- IO2 (C2): diffusion Monte Carlo on cohesion (with LDA's fixed nodes, against r2SCAN+rVV10) DMC correction to the cohesive energy -0.29 eV atom⁻¹
- trigonal CdAs₂O₆ (No. 162): diffusion Monte Carlo on cohesion (with LDA's fixed nodes, against r2SCAN) DMC correction to the cohesive energy 0.01 eV atom⁻¹
- trigonal BaBePH (No. 156): diffusion Monte Carlo on cohesion (with LDA's fixed nodes, against r2SCAN) DMC correction to the cohesive energy -0.17 eV atom⁻¹
- AlPS4 (P-42c): diffusion Monte Carlo on cohesion (with LDA's fixed nodes, against r2SCAN+rVV10) DMC correction to the cohesive energy -0.15 eV atom⁻¹